1. Ru(0001) (clean) vs. a-SiO₂ (4.1 OH nm⁻²), initial uptake of (2,4-dimethylpentadienyl)(ethylcyclopentadienyl)ruthenium after the inhibitor trimethoxy(propyl)silane (100 Pa; a layer with a one-molecule gap in each cell wherever it stays), gas-phase precursor at a pressure of 10 Pa: transition-state theory on rev-vdW-DF2//r2SCAN+rVV10 (no better than guessing on published processes) (remark: this method missed its lab check on sticking probabilities; first steps on ideal surfaces, not a film's selectivity; one patch of a glass that a learned potential made; the slab has a lower form; this approach missed its lab check on selectivity; uptake on SiO2 is rough) log10 of the uptake rate on Ru(0001) over that on SiO2 (250 °C) 8.1, log10 of the uptake rate on Ru(0001) over that on SiO2 (350 °C) 6.6